Task: estimate the LAK on r2SCAN geometries result for a Ga atom (bonded to 5 O; 3.61 Å from the defect) at an O vacancy holding one H (charge +1; as H on metal; the missing O was bonded to 3 Ga; nearest metals Ga at 1.8 Å, Ga at 2.2 Å, Ga at 2.3 Å, Ga at 3.1 Å and Ga at 3.6 Å) in Ga₂O₃ in the amorphous phase (remark: such values missed their lab check; a learned potential made the glass; the sign means little, as η is near 1).
Answer: ⁷¹Ga quadrupole coupling constant (C_Q) -6.0 MHz

Task: estimate the LAK on r2SCAN geometries result for a Ga atom (neighbours O at 1.83, 1.87 and 1.96 Å; H at 1.53 Å; nearest metal In at 3.04 Å; 1.53 Å from the defect) at an O vacancy holding two H (charge 0; as two H on metals; the missing O was bonded to 2 In and 2 Ga; nearest metals Ga at 1.8 Å, In at 2.3 Å, Ga at 2.5 Å, In at 2.6 Å and Ga at 3.5 Å) in amorphous In-Ga mixed oxide with a molar In-to-Ga ratio of 3:1 (remark: such values missed their lab check; a learned potential made the glass; the sign means little, as η is near 1).
Answer: ⁷¹Ga quadrupole coupling constant (C_Q) 25.2 MHz and electric field gradient asymmetry parameter 0.97

Q: What does r²SCAN give for a Ga atom (bonded to 4 O; to 5 O without the defect; 2.49 Å from the defect) at interstitial H (charge -1; as a hydroxyl; nearest metals Ga at 2.3 Å, Ga at 2.5 Å, Ga at 2.5 Å, Ga at 2.6 Å and In at 3.0 Å) in amorphous In-Ga mixed oxide with a molar In-to-Ga ratio of 1:2 (remark: such values missed their lab check; a learned potential made the glass; metals trap two of the electrons, and in HSE06 such forms are almost never as stable as charge +1; includes a lasting rearrangement of the glass)?
A: The ⁷¹Ga quadrupole coupling constant (C_Q) is 21.2 MHz and the electric field gradient asymmetry parameter is 0.22.

Q: What does LAK on r2SCAN geometries give for a Ga atom (bonded to 4 O; 2.33 Å from the defect) at an O vacancy with two H 4.0 and 5.8 Å away (charge +2; as one H on metal and a hydroxyl; the missing O was bonded to 3 Ga; the metals nearest to the vacant site are Ga at 2.1 Å, Ga at 2.2 Å, Ga at 2.6 Å, Ga at 2.8 Å and Ga at 3.0 Å) in amorphous In-Ga mixed oxide with a molar In-to-Ga ratio of 1:5 (remark: such values missed their lab check; a learned potential made the glass; includes a lasting rearrangement of the glass)?
A: The ⁷¹Ga quadrupole coupling constant (C_Q) is 27.0 MHz.

Q: What does r²SCAN give for a Ga atom (bonded to 4 O at 1.84 to 1.87 Å) in amorphous Ga-Zn mixed oxide with a molar Ga-to-Zn ratio of 2:1 (quenched, defect-free, sample ID 5) (remark: such values missed their lab check; a learned potential made the glass)?
A: The ⁷¹Ga quadrupole coupling constant (C_Q) is 10.9 MHz and the electric field gradient asymmetry parameter is 0.58.

Q: What does r²SCAN give for a Ga atom (bonded to 5 O; to 4 O without the defect; 2.59 Å from the defect) at an O vacancy with one H 2.6 Å away (charge -1; as H on metal; the missing O was bonded to 1 In, 1 Ga and 1 Zn; the metals nearest to the vacant site are In at 1.5 Å, Ga at 1.6 Å, Ga at 2.6 Å, Ga at 3.5 Å and Ga at 3.6 Å) in InGaZnO₄ in the amorphous phase (remark: such values missed their lab check; a learned potential made the glass; the structure isn't a minimum in HSE06; metals trap two of the electrons, and in HSE06 such forms are almost never as stable as charge +1)?
A: The ⁷¹Ga quadrupole coupling constant (C_Q) is 30.2 MHz and the electric field gradient asymmetry parameter is 0.62.

Task: estimate the HSE06 on r2SCAN geometries result for a Ga atom (bonded to 4 O; 3.60 Å from the defect) at an O vacancy (charge 0; the missing O was bonded to 2 In and 1 Ga; nearest metals In at 1.6 Å, Ga at 1.7 Å, In at 2.2 Å, In at 3.1 Å and Zn at 3.5 Å) in amorphous InGaZnO_x (In/Ga/Zn molar ratio 3/1/1) (remark: such values missed their lab check; a learned potential made the glass).
Answer: ⁷¹Ga quadrupole coupling constant (C_Q) 17.5 MHz

Q: What does r²SCAN give for a Ga atom (bonded to 4 O; 2.64 Å from the defect) at an O vacancy holding two H (charge +2; as one H on metal and a hydroxyl; the missing O was bonded to 2 Ga and 1 Zn; nearest metals Ga at 1.9 Å, Ga at 2.2 Å, Zn at 2.6 Å, Ga at 3.0 Å and Ga at 3.6 Å) in amorphous InGaZnO_x (In/Ga/Zn molar ratio 1/4/1) (remark: such values missed their lab check; a learned potential made the glass)?
A: The ⁷¹Ga quadrupole coupling constant (C_Q) is 11.5 MHz and the electric field gradient asymmetry parameter is 0.29.

Q: What does HSE06 on r2SCAN geometries give for a Ga atom (neighbours O at 1.83, 1.85 and 1.87 Å; H at 1.61 Å; nearest metal Zn at 3.02 Å; 1.61 Å from the defect) at an O vacancy holding one H (charge +1; as H on metal; the missing O was bonded to 2 Ga and 2 Zn; nearest metals Ga at 1.8 Å, Ga at 1.9 Å, Zn at 2.5 Å, Zn at 2.7 Å and Zn at 3.3 Å) in amorphous In-Ga-Zn oxide (In:Ga:Zn = 1:1:4) (remark: such values missed their lab check; a learned potential made the glass; includes a lasting rearrangement of the glass)?
A: The ⁷¹Ga quadrupole coupling constant (C_Q) is 9.8 MHz and the electric field gradient asymmetry parameter is 0.72.

Q: What does LAK on r2SCAN geometries give for a Ga atom (bonded to 4 O; 3.99 Å from the defect) at an O vacancy holding one H (charge +1; as H on metal; the missing O was bonded to 3 Ga; nearest metals Ga at 1.6 Å, Ga at 1.9 Å, Ga at 3.0 Å, Ga at 3.2 Å and Ga at 3.6 Å) in amorphous Ga-Zn oxide (Ga:Zn = 5:1) (remark: such values missed their lab check; a learned potential made the glass; includes a lasting rearrangement of the glass)?
A: The ⁷¹Ga quadrupole coupling constant (C_Q) is 18.2 MHz.

Task: estimate the HSE06 on r2SCAN geometries result for a Ga atom (bonded to 4 O; 2.34 Å from the defect) at interstitial H (charge -1; as a hydroxyl; nearest metals Ga at 2.3 Å, Zn at 2.5 Å, In at 2.6 Å, In at 2.8 Å and Zn at 2.8 Å) in amorphous InGaZnO_x (In/Ga/Zn molar ratio 3/1/2) (remark: such values missed their lab check; a learned potential made the glass; it may ionize in a larger cell; metals trap two of the electrons, and in HSE06 such forms are almost never as stable as charge +1).
Answer: ⁷¹Ga quadrupole coupling constant (C_Q) 36.2 MHz

Q: What does HSE06 on r2SCAN geometries give for a Ga atom (bonded to 6 O at 1.91 to 2.08 Å) in amorphous In-Ga mixed oxide with a molar In-to-Ga ratio of 2:1 (quenched, defect-free, sample ID 5) (remark: such values missed their lab check; a learned potential made the glass)?
A: The ⁷¹Ga quadrupole coupling constant (C_Q) is 12.7 MHz.

Q: What does r²SCAN give for a Ga atom (bonded to 4 O; 3.42 Å from the defect) at interstitial H (charge -1; as a hydroxyl; nearest metals Ga at 2.3 Å, Ga at 2.6 Å, In at 2.6 Å, In at 2.9 Å and Ga at 3.1 Å) in amorphous In-Ga mixed oxide with a molar In-to-Ga ratio of 1:1 (remark: such values missed their lab check; a learned potential made the glass; metals trap two of the electrons, and in HSE06 such forms are almost never as stable as charge +1; includes a lasting rearrangement of the glass)?
A: The ⁷¹Ga quadrupole coupling constant (C_Q) is 12.4 MHz and the electric field gradient asymmetry parameter is 0.06.

Q: What does LAK on r2SCAN geometries give for a Ga atom (bonded to 4 O; 3.55 Å from the defect) at interstitial H (charge -1; as a hydroxyl; nearest metals Ga at 2.4 Å, Zn at 2.6 Å, In at 3.0 Å, Ga at 3.1 Å and Ga at 3.5 Å) in amorphous InGaZnO_x (In/Ga/Zn molar ratio 1/2/1) (remark: such values missed their lab check; a learned potential made the glass; it may ionize in a larger cell; metals trap two of the electrons, and in HSE06 such forms are almost never as stable as charge +1; the sign means little, as η is near 1)?
A: The ⁷¹Ga quadrupole coupling constant (C_Q) is 11.7 MHz.

Task: estimate the HSE06 on r2SCAN geometries result for a Ga atom (bonded to 4 O; 3.73 Å from the defect) (the lower in coupling of 2 such) at an O vacancy with one H 4.8 Å away (charge -1; as H on metal; the missing O was bonded to 1 In and 2 Zn; the metals nearest to the vacant site are In at 1.4 Å, Zn at 2.0 Å, Zn at 2.5 Å, Zn at 3.1 Å and Zn at 3.3 Å) in amorphous InGaZnO_x (In/Ga/Zn molar ratio 1/1/2) (remark: such values missed their lab check; a learned potential made the glass; metals trap two of the electrons, and in HSE06 such forms are almost never as stable as charge +1).
Answer: ⁷¹Ga quadrupole coupling constant (C_Q) -19.6 MHz

Task: estimate the r²SCAN result for a Ga atom (bonded to 4 O; 3.90 Å from the defect) (the lower in coupling of 2 such) at an O vacancy (charge 0; the missing O was bonded to 1 In and 2 Ga; nearest metals Ga at 1.7 Å, Ga at 1.8 Å, In at 2.6 Å, In at 3.2 Å and Zn at 3.5 Å) in amorphous InGaZnO_x (In/Ga/Zn molar ratio 2/3/1) (remark: such values missed their lab check; a learned potential made the glass).
Answer: ⁷¹Ga quadrupole coupling constant (C_Q) -8.9 MHz and electric field gradient asymmetry parameter 0.55